W (No. 229), step edge parallel to [01̄1] (vicinal tilt toward (100)) between (211) terraces, no reconstruction, monolayer-high, from the (12 5 5) vicinal surface with 15.5 Å wide terraces; RPBE on rescaled PBEsol geometries (remark: the same calculation in r2SCAN+rVV10 missed its lab check; depends on the convention for the terraces' area, here their perpendicular projection); step formation energy per period 625 meV; step formation energy per length 138.1 meV/Å
amorphous SiO2 with 1.4 free OH per nm², etch step (*O)SiF3 + HCl(g) → *OH + SiClF3(g) (HCl breaking the last Si-O back bond; once the site has reacted with 2 HF), at the Si that starts bonded to F at 1.56, F at 1.57, F at 1.58 and O at 1.59 Å, whose 1.59 Å bond breaks, 1.45 nm² cell; transition-state theory on rev-vdW-DF2//r2SCAN+rVV10 (remark: r2SCAN+rVV10 missed its lab check on barriers; one patch of a glass that a learned potential made; one site of one small amorphous model; the surface is metastable, as it has a lower form); log10 of the rate of crossing the barrier in s⁻¹ (from the gas at 1 Torr, per free site, 25 °C) -13.4; log10 of the rate of crossing the barrier in s⁻¹ (from the gas at 1 Torr, per free site, 250 °C) -6.9; log10 of the rate of crossing the barrier in s⁻¹ (from the gas at 1 Torr, per free site, 600 °C) -3.3; log10 of the rate constant of crossing the barrier in s⁻¹ (from the adsorbed state, 25 °C) -9.2; log10 of the rate constant of crossing the barrier in s⁻¹ (from the adsorbed state, 250 °C) -0.3; log10 of the rate constant of crossing the barrier in s⁻¹ (from the adsorbed state, 600 °C) 4.5
the aqueous cleavage of the Si-N bond of Si(NH2)(OH)2-NHSiH3 (a cluster model of silicon nitride) by F⁻ with NH4⁺, 3 further explicit waters, etchant at 1 mol/L, its parts already together, associative path; ωB97M-V/C-PCM//B3LYP-D4 (remark: this method missed its lab check; probably overstates the barrier, as another protonated group would leave first; ωB97M-V's Si-N barriers are far below those from measured etch rates); Gibbs energy barrier at 25 °C (largest rise from the reactants or any minimum reached first, even off the path) 66.3 kJ/mol; log10 of the Eyring rate per bond in s⁻¹ (25 °C, 1 mol/L of preassociated etchant) 1.2
HfZrO4 (Pc), interstitial O, net spin 1 μB at charge +1 and 0 μB at charge 0; r²SCAN (remark: one charge is never the lowest (negative U); such energies were too low in their lab check); vertical emission energy if radiative (electron capture at charge +1) 3.29 eV
amorphous InGaZnO_x (In/Ga/Zn molar ratio 2/3/1), In atom (bonded to 5 O; 3.14 Å from the defect) at an O vacancy (charge 0; the missing O was bonded to 1 In and 2 Ga; nearest metals Ga at 1.6 Å, In at 1.7 Å, Ga at 2.2 Å, Zn at 2.9 Å and In at 3.1 Å); r²SCAN (remark: such values missed their lab check, which had only other elements; a learned potential made the glass); quadrupole coupling C_Q of ¹¹⁵In 141 MHz; field-gradient asymmetry η 0.43
the aqueous cleavage of the Sn-N bond of Sn(OH)3-NHSn(OH)3 (a cluster model of the oxidised surface of a nitride of Sn) by F⁻, 3 further explicit waters, etchant at 1 mol/L, a path on which the metal first binds the new group; ωB97M-V/SMD//B3LYP-D4 (remark: this method missed its lab check; the metal has fewer neighbors than in many solids, so may react far more easily than its film; the metal may hold too few waters; ωB97M-V's barriers on metals are below measured ones; forms with a further bridge, which can be much lower, were left out); log10 of the Eyring rate per bond in s⁻¹ (25 °C, 1 mol/L of etchant) 1.3
CH₃ on C₂H₅-precovered Ru(101̄5) (5.9 C₂H₅/nm²), surface cell area 1.35 nm²; rev-vdW-DF2 (remark: this method missed its lab check on clean surfaces; the layer rearranges into a higher form than its reference, and a lower one may exist; the layer has a lower arrangement that the search missed; the search may have missed a lower arrangement of the layer); adsorption energy (negative if bound) -1.75 eV; change in adsorption energy from the clean surface (positive if weaker) 0.88 eV
Si on Ru's site in amorphous Ru72B28, mean over sites; PBEsol on r2SCAN geometries (remark: not checked against measurements; a learned potential made the glass); substitution energy (against bulk Si and bulk Ru) -1.00 eV
bilayer of GaSe-type Ga2SSe (S-Ga-Ga-Se from the bottom) on H-MoTe2 in AbA AbbA stacking, stacking written from the bottom layer up, anion sites capitalized, lattice mismatch fully accommodated by strain; optB86b-vdW (remark: not checked against measurements); electrostatic potential step (vacuum above minus below) 258.1 mV
fluorinated monoclinic HfO2(-111), with 18.3 F per nm², surface Hf atom (bonded to 4 F and 4 O; 2.2 Å below the adsorbate-free surface's top heavy atom) beside reacted AlHMe2 (split into CH3Al (on F) and CH4 (with no bond to the surface)), coverage 0.76 per nm²; HSE06 ΔSCF on r2SCAN+rVV10 geometries (remark: its lab check passed, but had no case like this; the surface is metastable, as it has a lower form; other products may be lower; less sure, as electrons probably drifted into a level that the hole pulls down; less sure for a transition metal in a compound); core-level Hf 4f7/2 binding-energy shift (relative to the substrate's own line) 1.01 eV
amorphous InGaZnO4 (cooled at 3 K/ps), In atom (bonded to 5 O; 2.55 Å from the defect) at interstitial H (charge -1; as a hydroxyl; nearest metals Ga at 2.4 Å, Zn at 2.4 Å, In at 2.5 Å, In at 2.8 Å and Ga at 3.3 Å); LAK on r2SCAN geometries (remark: such values missed their lab check, which had only other elements; a learned potential made the glass; it may ionize in a larger cell; metals trap two of the electrons, and in HSE06 such forms are almost never as stable as charge +1; includes a lasting rearrangement of the glass); quadrupole coupling C_Q of ¹¹⁵In -193 MHz
oxygen-deficient Al-doped rutile TiO₂ (2 Ti-site Al and 1 O vacancy in 8 f.u.), most stable configuration found, (110)-oriented film at 50% of the strain needed to lattice-match IrO₂, Cm symmetry, axes of the ideal rutile cell (a ≤ b); LDA (remark: not checked against measurements; the film keeps a shear from its dopants' order); lattice constant a 4.459 Å; lattice constant b 4.459 Å; lattice constant c 3.034 Å
Ni(111) (clean surface), ordered monolayer of the thiol C11H24OS (R-SH → RS* + ½ H2, R = 11-hydroxyundecyl), packing density 3.85 molecules/nm², 1 per supercell; r2SCAN+rVV10 on rev-vdW-DF2 geometries (remark: this kind of calculation missed its lab check; such changes were mostly too negative); change in work function on coating -1.44 eV
PbZrO3 (Pbam), Si on Pb's site, on the 4g site with 4 O neighbours at a mean 2.50 Å; r2SCAN with HSE06 band edges (remark: a charge may not be stable; a lower state may be missing; the carriers may be the host's own; the host's gap is unsure; the carriers probably lie mostly on the host's atoms); transition level above valence band (0/-2) 3.74 eV; transition level below conduction band (0/-2) 0.11 eV
single Ga interstitial in silicon-rich amorphous SiN:H with 13% H content, net charge +1, mean of per-cell minimum-energy sites; r²SCAN (remark: this method missed its lab check; the glass is a bond-switching model); distance from Ga to its nearest atom 1.99 Å
adsorbate-free Rh (111) facet, Al atom (bonded to 3 N, and to 3 Rh of the surface) of intact adsorbed Al(NMe2)3, coverage 1.01 × 10¹⁴ cm⁻²; r2SCAN ΔSCF on r2SCAN+rVV10 geometries (remark: not checked against measurements); core-level Al 2p3/2 binding-energy shift (relative to Al bonded to 3 N in gaseous Al(NMe2)3, after adding the adsorbate-free surface's work function) -0.15 eV; initial-state part of the Al 2p3/2 shift (relative to Al bonded to 3 N in gaseous Al(NMe2)3, after adding the adsorbate-free surface's work function) 2.28 eV; final-state (screening) part of the Al 2p3/2 shift (relative to Al bonded to 3 N in gaseous Al(NMe2)3, after adding the adsorbate-free surface's work function) -2.43 eV